Simulation summary

crystal  space group  theory  remark  result
Pb2TeS  Pmmm  hybrid DFT (HSE06)  -  mean atomic volume 30.6 Å3/atom
ScHfZrAl3  Imm2  OFR2  doubtful: it includes the strain energy of another functional's geometry  mixing energy relative to ScZr2Al3 and ScHf2Al3 in the Imma structure -0.200 meV atom⁻¹